With TASK, we obtain for an O vacancy near the interface of amorphous HfO2 on amorphous Al2O3 (0.9 Å into the amorphous HfO2 from interface 1, at a site bonded to 1 Al + 2 Hf) (remark: one site in one model; shallow levels aren't counted; the defect moves or rebonds away from this site; a lower structure may be missing) a stable defect charge at E_F − E_V = 0, with E_V that of a-HfO2 of 2 e and a thermodynamically stable charge state for E_F at the a-HfO2 CBM of 0.00 e.